When Sc6AuZn5 [Cmmm, #65] is calculated with r2SCAN, the interband ε2 (0.5 eV) is 50, the interband ε2 (0.75 eV) is 22, the interband ε2 (1 eV) is 11, the interband ε2 (1.25 eV) is 15, the interband ε2 (1.5 eV) is 20 and the interband ε2 (2 eV) is 15.

We ran GW (G₀W₀@HSE06) on Hg2ZnSe3 [Cc, #9] and found that its calculated band gap is 0.77 eV.

When Zr2Ru5GeSi2 [P4/mbm, #127] is calculated with r2SCAN, the formation energy is -0.73 eV per atom.

When Hf2NbRh [P4/mmm] is calculated with r2SCAN, the reflectance (450 nm) is 53 %, the reflectance (550 nm) is 60 %, the reflectance (633 nm) is 60 % and the reflectance (650 nm) is 61 %.